{"formula": "Cu2HfTe2S", "sg": "C2/m, #12", "xc": "r²SCAN", "states at Fermi level with spin-orbit coupling [per eV per atom]": 0.006}
{"formula": "Y8BTe3Se3", "sg": "R-3m, #166", "xc": "r2SCAN+rVV10", "states at Fermi level with spin-orbit coupling [per eV per atom]": 0.53}
{"formula": "Hf4SbAs2P", "sg": "P-6m2, #187", "xc": "r²SCAN", "states at Fermi level with spin-orbit coupling [per eV per atom]": 0.23}
{"formula": "FeTeSe", "sg": "P2/m, #10", "xc": "r²SCAN", "states at Fermi level with spin-orbit coupling [per eV per atom]": 0.53}
{"formula": "MgNbNi2Sn2", "sg": "R3m, #160", "xc": "r²SCAN", "states at Fermi level with spin-orbit coupling [per eV per atom]": 0.45}
{"formula": "MgAu2Ga2", "sg": "P6_3/mmc, #194", "xc": "r²SCAN", "states at Fermi level with spin-orbit coupling [per eV per atom]": 0.38}
{"formula": "Pd6Au3In", "sg": "P21/m", "xc": "r²SCAN", "states at Fermi level with spin-orbit coupling [per eV per atom]": 0.51}
{"formula": "MgAg2Au3", "sg": "Cmmm, #65", "xc": "r²SCAN", "states at Fermi level with spin-orbit coupling [per eV per atom]": 0.27}
{"formula": "Ta2CoAs", "sg": "Amm2, #38", "xc": "r²SCAN", "states at Fermi level with spin-orbit coupling [per eV per atom]": 0.53}
{"formula": "V6IrSb", "sg": "Pm-3, #200", "xc": "r²SCAN", "states at Fermi level with spin-orbit coupling [per eV per atom]": 0.98}
{"formula": "Ba2ScZn3Sn4", "sg": "P-4m2, #115", "xc": "r²SCAN", "states at Fermi level with spin-orbit coupling [per eV per atom]": 0.31}
{"formula": "V3CrIr6", "sg": "P2_1/m, #11", "xc": "r²SCAN", "states at Fermi level with spin-orbit coupling [per eV per atom]": 0.67, "cohesive energy with spin-orbit coupling [eV/atom]": 6.05}